Formula & Space group & Theory & Calculated min. direct gap [eV] \\
\hline
monoclinic LuPaO$_4$ & #12 & SCAN & 3.28 \\
triclinic GdBeBO$_4$ & #1 & HSE06 & 6.98 \\